crystal; theory; remark; longest Si-H bond length in the adsorbate [Å]
SiH3N(CH3)2 adsorbed on Si-terminated C54-TiSi2(111); rev-vdW-DF2; some starts fell apart, so it may be short-lived; 1.75